{"formula": "cubic Mo", "sg": "Im3̄m", "case": "interstitial chlorine diffusion, at the highest-energy saddle point for 3D diffusion, Cl coordinated by 5 Mo", "xc": "r2SCAN meta-GGA", "shortest Cl-Mo distance [Å]": 2.14, "distance of Cl from the nearest ideal Mo site [Å]": 1.67, "length of Cl's hop [Å]": 1.12}